MnMgLaSi₂ (I4̄m2) by DFT (r2SCAN) -> modulus of elasticity in shear 62.8 GPa, Young's modulus of elasticity 149 GPa, negative ratio of transverse to axial strain 0.18, density 4.56 g/cm3, inverse volume compressibility 78.3 GPa, universal elastic anisotropy index 0.11
IrCa₂O₄ (Pbca) by DFT (r2SCAN) -> modulus of elasticity in shear 43.9 GPa, Young's modulus of elasticity 120 GPa, negative ratio of transverse to axial strain 0.36, density 6.33 g/cm3, inverse volume compressibility 138 GPa, universal elastic anisotropy index 3.8
Pd₄Mg₃As (R3̄m) by DFT (r2SCAN) -> modulus of elasticity in shear 29.1 GPa, Young's modulus of elasticity 80.5 GPa, negative ratio of transverse to axial strain 0.38, density 7.63 g/cm3, inverse volume compressibility 114 GPa, universal elastic anisotropy index 3.7
gadolinium chromate(V) (GdCrO₄) (I4₁22) by r2SCAN+U -> modulus of elasticity in shear 46.0 GPa, Young's modulus of elasticity 124 GPa, negative ratio of transverse to axial strain 0.34, density 5.56 g/cm3, inverse volume compressibility 130 GPa, universal elastic anisotropy index 2.9
RhRuLaB₂ (F222) by DFT (r2SCAN) -> modulus of elasticity in shear 60.5 GPa, Young's modulus of elasticity 163 GPa, negative ratio of transverse to axial strain 0.34, density 8.00 g/cm3, inverse volume compressibility 174 GPa, universal elastic anisotropy index 0.64
Al₄Pd₆Ca (P6̄m2) by DFT (r2SCAN) -> modulus of elasticity in shear 53.7 GPa, Young's modulus of elasticity 142 GPa, negative ratio of transverse to axial strain 0.32, density 7.34 g/cm3, inverse volume compressibility 134 GPa, universal elastic anisotropy index 0.24
YMgInGe2 (P3m1) by DFT (r2SCAN) -> modulus of elasticity in shear 46.5 GPa, Young's modulus of elasticity 113 GPa, negative ratio of transverse to axial strain 0.22, density 5.31 g/cm3, inverse volume compressibility 65.9 GPa, universal elastic anisotropy index 0.05
AgRhCa₆Sr₂ (Fm3̄m) by DFT (r2SCAN) -> modulus of elasticity in shear 11.9 GPa, Young's modulus of elasticity 30.5 GPa, negative ratio of transverse to axial strain 0.28, density 2.67 g/cm3, inverse volume compressibility 23.2 GPa, universal elastic anisotropy index 0.18
La2Y3Ni2 (C2/m) by DFT (r2SCAN) -> modulus of elasticity in shear 20.0 GPa, Young's modulus of elasticity 51.5 GPa, negative ratio of transverse to axial strain 0.29, density 5.76 g/cm3, inverse volume compressibility 40.4 GPa, universal elastic anisotropy index 0.30
CaBa₃B₂₄ (P4/mmm) by DFT (r2SCAN) -> modulus of elasticity in shear 124 GPa, Young's modulus of elasticity 292 GPa, negative ratio of transverse to axial strain 0.18, density 3.89 g/cm3, inverse volume compressibility 151 GPa, universal elastic anisotropy index 0.72
MgAl2B28 (P1) by DFT (r2SCAN) -> modulus of elasticity in shear 186 GPa, Young's modulus of elasticity 423 GPa, negative ratio of transverse to axial strain 0.14, density 2.61 g/cm3, inverse volume compressibility 194 GPa, universal elastic anisotropy index 0.28 [experiment: Mg0.5AlB14 (alloy, MgAlB14 type, orthorhombic, Imma): density 2.6 g/cm³]
La2AsSe (I41/amd) by r2SCAN+rVV10 -> modulus of elasticity in shear 42.5 GPa, Young's modulus of elasticity 107 GPa, negative ratio of transverse to axial strain 0.26, density 6.23 g/cm3, inverse volume compressibility 74.1 GPa, universal elastic anisotropy index 1.5